Simulation summary

Formula, System, Method, Remark, Quadrupole coupling C_Q of ¹⁷O [MHz]
underdense amorphous InGaZnO4 of density 5.53 g/cm³, "O atom (bonded to 2 In and 1 Ga; 3.02 Å from the defect) at an O vacancy holding two H (charge +2; as one H on metal and a hydroxyl; the missing O was bonded to 4 In; nearest metals In at 2.3 Å, In at 2.3 Å, In at 2.3 Å, In at 2.6 Å and Ga at 3.6 Å)", HSE06 on r2SCAN geometries, such values missed their lab check; a learned potential made the glass, 5.16